Calculated properties

Calculations on TaAu [Cmme, #67] with hybrid DFT (HSE06) yield a density of states within about 0.2 eV of the Fermi energy of 0.530 states/eV per atom and a mean Fermi velocity ⟨v_F⟩ of 6.518 10⁵ m/s.
With WC, we obtain for HfSn2 [Cmcm, #63] (+1.5% shear strain between [001] and [010]) a theoretical electronic band gap of 0.0 eV.
Calculations on Hf8Cr [I4/mmm, #139] with hybrid DFT (HSE06) yield a cell volume per atom of 22 Å³/atom.
With DFT (r2SCAN), we obtain for alpha-MoB2 [P6/mmm, #191] (+1% uniaxial strain along [1-100]) a density of states within about 0.2 eV of the Fermi energy of 0.476 states/eV per atom, a mean Fermi velocity ⟨v_F⟩ of 6.681 10⁵ m/s, an E(ε) − E(0) of 1.233 meV per atom and a σ (uniaxial, tension positive) of 4.627 GPa.
With hybrid DFT (HSE06), we obtain for PbNbS3 [Pm-3m, #221] a density of states within about 0.2 eV of the Fermi energy of 0.319 states/eV per atom.
Calculations on CCl3F3Si [C2/m, #12] (at 6 GPa) with PET-MAD-S 1.6+D3(BJ) (machine-learned potential) yield a wavenumber of the lowest-lying optical phonon at the Brillouin zone centre (negative if imaginary) of -32.70 cm-1.
Calculations on In6N3As2Sb [Cm, #8] with DFT-PBEsol yield a theoretical electronic band gap of 0.0 eV.
Calculations on AgIn3P2Te2 [P-4m2, #115] with DFT-PBEsol yield an isotropic shear modulus μ (Hill approximation) of 20.21 GPa, a Young's modulus (Voigt–Reuss–Hill average) of 54.05 GPa, a C11 of 86.52 GPa, a C12 of 32.36 GPa, a C13 of 46.20 GPa and a C33 of 75.03 GPa.
With DFT (r2SCAN), we obtain for Mg5Ir6Al [Immm] a formation energy from the elements of -0.5 eV per atom.
Calculations on V5Mo [P-3m1, #164] with hybrid DFT (HSE06) (remark: doubtful: it relaxed to a cell whose proportions differ from the given one's by over 8%) yield a bulk elastic modulus of 216 GPa.
Calculations on In2Ti2O7 [C2/m, #12] (+1% biaxial strain in the (001) plane) with hybrid DFT (HSE06) yield a distance from titanium to the furthest atom in its first coordination sphere of 1.873 Å and a (001) out-of-plane strain of -1.066 %.
Calculations on Mg2SiO4 [P-3m1] with DFT-PBEsol yield a median photon energy of the optical transitions of 11.81 eV.